Computed values

1. tetragonal RbKMg2Sb2 (P4mm, tetragonal): MACE-MPA-0 (machine-learned potential) volume 34 Å³/atom
2. rhombohedral Cd3Zn2Se2Te3 (R3m, rhombohedral), +0.75% biaxial strain in the (0001) plane: PET-OMat-S (machine-learned potential) volume 31 Å³/atom
3. LiAlTe2 (P3m1): r2SCAN+rVV10 volume 26 Å³/atom
4. monoclinic Sr3Ag2PdZn3Ga3 (Cm, monoclinic): PET-MAD-S 1.6 (machine-learned potential) volume 23 Å³/atom
5. tetragonal Pt3AuZn2 (P4/mmm, tetragonal): r2SCAN meta-GGA volume 15 Å³/atom
6. orthorhombic NbRuIrCo (Pmmm, orthorhombic), at 1.5 GPa: HISS volume 13 Å³/atom
7. monoclinic In3GaP2Sb2 (Cm, monoclinic): PET-OMAD-S (machine-learned potential) volume 28 Å³/atom
8. orthorhombic GaAl3Sb2As2 (Pmm2, orthorhombic): HSE06 hybrid DFT volume 26 Å³/atom